Calculated properties

polar o-phase (Pca21) ZrO₂ (111) film with 5 layers of metal ions and vacuum on both sides, polarization along c, H₂O adsorbed on both sides, 3 per side per 46 Å² surface cell by one-shot HSE06 on r2SCAN+rVV10 orbitals and geometries (remark: this method missed its lab check; sensitive to the arrangement of H; the k-mesh can miss a band edge) → ionisation energy (from the bulk band edge, polarization's positive face) 6.48 eV, ionisation energy (from the bulk band edge, polarization's negative face) 8.21 eV
substrate-free ultrathin film of anatase-type TiO₂ (parent space group I41/amd, (110) orientation, 8 cation layers), bare surfaces by one-shot HSE06 on r2SCAN+rVV10 orbitals and geometries (remark: not checked against measurements; the k-mesh can miss a band edge) → ionisation energy (mean of both faces) 8.00 eV
polar o-phase (Pca21) Hf₀.₅Zr₀.₅O₂ (011) film with 8 layers of metal ions and vacuum on both sides, polar axis c, Hf and Zr in alternate planes, with 1 × (O replaced by N on the positive face and H⁺ added on the negative face) per 37 Å² cell by r2SCAN+rVV10 (remark: not checked against measurements; sensitive to the arrangement of H; the k-mesh can miss a band edge) → ionisation energy (polarization's positive face) 5.95 eV, ionisation energy (polarization's negative face) 5.68 eV, electron affinity (polarization's positive face) 2.08 eV, electron affinity (polarization's negative face) 1.81 eV, calculated band gap (counting any surface states) 3.87 eV
free-standing (010) slab of nonpolar orthorhombic (Pbcn) HfO₂ with 6 cation layers, indices defined for lattice constants 4.9, 5.7, 5.2 Å, nothing adsorbed by one-shot HSE06 on r2SCAN+rVV10 orbitals and geometries (remark: not checked against measurements; the k-mesh can miss a band edge) → ionisation energy (mean of both faces) 8.08 eV, electron affinity (mean of both faces) 2.17 eV, calculated band gap (counting any surface states) 5.91 eV
4-cation-layer α-Ga₂O₃(0001) slab (corundum, R-3c) in vacuum, indices defined for lattice constants 5.0, 5.0, 13.4 Å, nothing adsorbed by one-shot HSE06 on r2SCAN+rVV10 orbitals and geometries (remark: not checked against measurements; the k-mesh can miss a band edge) → ionisation energy (mean of both faces) 7.96 eV, electron affinity (mean of both faces) 3.27 eV, calculated band gap (counting any surface states) 4.69 eV